Simulation summary

According to HSE06 ΔSCF on r²SCAN geometries, a Zr–Si defect pair (ZrAl–SiAl) in alpha-Al2O3 (charge -2, atom: Al with 3 O at 1.79 Å, 2.4 Å from the defect) (remark: such values missed their lab check, which had only other elements) has a core-level Al 2p binding-energy shift (relative to the perfect crystal) of -1.62 eV.
At the PBEsol ΔSCF on HSE06 geometries level, an Al atom (bonded to 1 O at 1.82 Å, 1 C at 2.04 Å and 2 Al at 2.49 to 2.52 Å; 1.2 Å from the defect's centre; 1.2 Å into the amorphous Al2O3 from the interface at the C face (000-1) of 4H-SiC) at an O vacancy (charge -2; 1.8 Å into the amorphous Al2O3 from the interface at the C face (000-1) of 4H-SiC) in a stack of heterostructure of Al2O3 on 4H-SiC with (0001) substrate orientation (remark: atoms' shifts narrowly missed their lab check; one small model of the interface; the frozen core made Al's shifts 12% off in test molecules) shows a core-level Al 2p binding-energy shift (relative to the mean line inside the amorphous Al2O3 without the defect) of -3.72 eV, an initial-state part of the Al 2p shift (relative to the mean line inside the amorphous Al2O3 without the defect) of -2.51 eV and a final-state (screening) part of the Al 2p shift (relative to the mean line inside the amorphous Al2O3 without the defect) of -1.21 eV.
At the PBEsol ΔSCF on HSE06 geometries level, an Al atom (bonded to 1 H at 1.61 Å and 4 O at 1.83 to 1.99 Å; bonded to the added H; 4.7 Å into the amorphous Al2O3 from the interface at the Ga face (0001) of GaN) at interstitial H (charge -1; 4.2 Å into the amorphous Al2O3 from the interface at the Ga face (0001) of GaN) in a stack of Al2O3 on GaN(0001) (remark: atoms' shifts narrowly missed their lab check; one small model of the interface; the glass has partly ordered; the frozen core made Al's shifts 12% off in test molecules) shows a core-level Al 2p binding-energy shift (relative to the mean line inside the amorphous Al2O3 without the defect) of -0.98 eV, an initial-state part of the Al 2p shift (relative to the mean line inside the amorphous Al2O3 without the defect) of -0.80 eV and a final-state (screening) part of the Al 2p shift (relative to the mean line inside the amorphous Al2O3 without the defect) of -0.18 eV.